First-principles data

| formula | space group | case | method | result |
|---|---|---|---|---|
| ZnInGaO4 | R3m, rhombohedral | iron-for-gallium substitution, chemically ordered model, uncharged defect, 5 unpaired e⁻ | r2SCAN | iron–oxygen distance for the 3 closest oxygen neighbors 1.93 Å; harmonic iron–oxygen stretch constant for the 3 closest oxygen atoms 7.6 eV/Å²; Fe–O distance (4th nearest O atom) 1.99 Å; Fe–O stretching force constant for the 4th nearest O atom 4.3 eV/Å²; Fe–O distance (5th nearest O atom) 2.01 Å; Fe–O stretching force constant for the 5th nearest O atom 4.0 eV/Å² |
| β-Ga2O3 | - | iron-for-gallium substitution, Ga_oct site, q = 0, total spin moment 5 μB per defect | r2SCAN | interatomic distance r between Fe and its 5th–6th closest O atoms 2.14 Å; Fe–O stretching force constant for the 5th to 6th nearest O atoms 1.0 eV/Å² |
| monoclinic HfO2 | P21/c, monoclinic | iron interstitial, charge state +3, 3 unpaired electrons | HSE06 | iron–oxygen distance for the 2 closest oxygen neighbors 1.81 Å; harmonic iron–oxygen stretch constant for the 2 closest oxygen atoms 13.5 eV/Å²; iron–oxygen separation for the 3rd to 4th closest neighbouring oxygen atoms 1.85 Å; k_stretch(Fe–O) for the 3rd–4th nearest O 12.7 eV/Å²; iron–hafnium distance for the 2 closest hafnium neighbors 2.57 Å; harmonic iron–hafnium stretch constant for the 2 closest hafnium atoms 9.2 eV/Å² |
| bixbyite In2O3 | Ia-3 | Fe on In's site, S6-symmetric In site, charge +2, 3 unpaired electrons | PBEsol | iron–oxygen distance for the 6 closest oxygen neighbors 1.91 Å; harmonic iron–oxygen stretch constant for the 6 closest oxygen atoms 2.9 eV/Å² |
| ZnO | - | iron-for-zinc substitution, charge state +1, 5 unpaired electrons | r2SCAN | iron–oxygen distance for the 4 closest oxygen neighbors 1.90 Å; harmonic iron–oxygen stretch constant for the 4 closest oxygen atoms 10.3 eV/Å² |